DFT results

When the band of the O-H stretch of hydrogen-bonded OH bonded to Si (the higher in wavenumber of 2 such; one mode per cell) at the reacting site before the step Sn-O-H* + HfCl4 → Sn-O-HfCl3* + HCl (earlier: SnCl4 binds at O-H and loses Cl as HCl, then H2O replaces the grafted group's Cl with OH, releasing HCl (three times)) on α-cristobalite SiO2(101) surface with 4.9 single silanol groups per nm² (1.6 nm² cell) is calculated with r²SCAN+rVV10 (remark: such values missed their lab check in r2SCAN+rVV10; rough for a hydrogen-bonded group), the anharmonic wavenumber estimated from a Morse potential is 3164 1/cm.